{"formula": "Au2Ga", "sg": "No. 225", "xc": "WC", "calculated E_gap [eV]": 0.0}
{"formula": "HfPtS4", "sg": "No. 1", "xc": "TASK", "average electron effective mass [mₑ]": 0.89}
{"formula": "URuB4", "sg": "No. 65", "xc": "r²SCAN", "unit-cell edge length a [Å]": 7.290, "cell parameter along the b axis [Å]": 9.367, "c-axis lattice parameter [Å]": 3.516, "crystallographic density D_x [g/cm3]": 10.58, "average nearest-neighbor distance [Å]": 1.972, "min. U–1NN distance [Å]": 2.618}
{"formula": "CsAu2P", "sg": "I41/amd", "xc": "r²SCAN", "volume [Å³/atom]": 36}
{"formula": "D03 Fe3Ga", "sg": "No. 225", "xc": "r²SCAN", "remark": "doubtful", "formation energy per atom [eV per atom]": -0.1}
{"formula": "Y2TaCo2", "sg": "No. 71", "xc": "BEEF-vdW", "DOS within ~0.2 eV of E_F [states/eV per atom]": 0.952}
{"formula": "Ba5SrLa2In8", "sg": "No. 139", "case": "+2% biaxial strain in the (100) plane", "xc": "PET-OMat-S (machine-learned potential)", "volume [Å³/atom]": 37}
{"formula": "C15 EuRh2", "case": "-1.2% biaxial strain in the (001) plane", "xc": "WC", "calculated E_gap [eV]": 0.0}
{"formula": "Zn8SeTe7", "sg": "No. 25", "case": "+2.4% shear strain between [100] and [001]", "xc": "r²SCAN", "photon energy at which the absorption coefficient reaches 10 μm⁻¹ [eV]": 2.821, "reflectance (589 nm) [%]": 26.75, "refractive index n (λ = 589 nm)": 3.138, "refractive index n (λ = 193 nm)": 1.760}
{"formula": "Sr6SiGeO2", "sg": "P4/mmm", "xc": "r²SCAN", "elastic modulus C44 [GPa]": 39.97, "polycrystalline Poisson's ratio ν (Hill average)": 0.183, "v_L (polycrystal) [km s⁻¹]": 5.038, "aggregate shear-wave velocity V_S [km s⁻¹]": 3.139, "Debye characteristic temperature from elastic data [K]": 348.9}
{"formula": "NbRuSi", "sg": "No. 189", "xc": "mBEEF", "formation energy per atom [eV per atom]": -0.7}
{"formula": "VPt2S6", "sg": "No. 148", "case": "spins alternating (10-11) planes", "xc": "HSE06", "remark": "doubtful: the cells may differ in a second way, such as a distortion that only some of them made, so their differences needn't come from the stated change", "calculated E_gap [eV]": 0.7}
{"formula": "VW3S4Te4", "sg": "No. 156", "xc": "rVV10", "formation energy per atom [eV per atom]": -0.3}
{"formula": "Ba2CoPtN", "sg": "No. 123", "case": "at 6 GPa", "xc": "PBEsol", "relative volume variation [%]": -6.969}
{"formula": "In4PAsSb2", "sg": "No. 5", "xc": "HSE06", "calculated E_gap [eV]": 0.3}
{"formula": "Ca3Hf2S7", "sg": "No. 139", "xc": "vdW-DF", "remark": "doubtful: it includes the strain energy of another functional's geometry", "formation energy per atom [eV per atom]": -2.0}
{"formula": "CuGe4Se5", "sg": "No. 71", "xc": "r²SCAN", "calculated E_gap [eV]": 0.0}
{"formula": "Gd3Pb7", "sg": "No. 65", "case": "on the lattice of Gd3Sn7", "xc": "PBEsol", "average nearest-neighbor distance [Å]": 3.105, "mean Pb-site bond distance (CN = 12) [Å]": 3.324}
{"formula": "AgYS2", "sg": "No. 160", "xc": "HSEsol", "calculated E_gap [eV]": 2.6}
{"formula": "Co2Ni2Cu3", "sg": "Imm2", "xc": "LDA", "net magnetization [μB/atom]": 0.6}
{"formula": "BaSr2CaMg4Co4Sn8", "sg": "No. 139", "case": "on the lattice of BaSr2CaMg4Co4Ga8", "xc": "HSEsol", "DOS within ~0.4 eV of E_F [states/eV per atom]": 0.327}
{"formula": "ScInO3", "sg": "No. 10", "xc": "MACE-MPA-0 (machine-learned potential)", "bulk modulus K [GPa]": 50}
{"formula": "FePt6Au", "sg": "P4/mmm", "xc": "MACE-MPA-0 (machine-learned potential)", "volume [Å³/atom]": 16}
{"formula": "Nb2RuIrO8", "sg": "Imm2", "case": "+1.5% biaxial strain in the (001) plane", "xc": "r²SCAN+SOC", "remark": "doubtful: the gap is so narrow that the bands may be crossed or inverted", "calculated E_gap [eV]": 0.0}